Simulation summary

optB88-vdW//r2SCAN+rVV10 run on amorphous SiO₂ surface with an OH density of 4.1 nm⁻², reaction O-[C4H12NSi]* + Hf(NMe2)4 → O-Hf(NMe2)3* + [C4H12NSi]NMe2 (Hf(NMe2)4 = tetrakis(dimethylamido)hafnium) at a full inhibitor layer of bis(dimethylamino)dimethylsilane (bound by SiMe2(NMe2)2 + H* → SiC4H12N* + C2H7N; 2.1 per nm²), in-plane cell area 1.45 nm² (remark: not checked against measurements; one patch of a glass that a learned potential made; the slab has a lower form) finished: ETS − E(separated reactants) = 1.00 eV, transition-state energy relative to the adsorbed state = 1.99 eV, reaction energy from the separated reactants to the adsorbed products = -0.23 eV, net reaction energy with reactants and products at infinite separation = -0.38 eV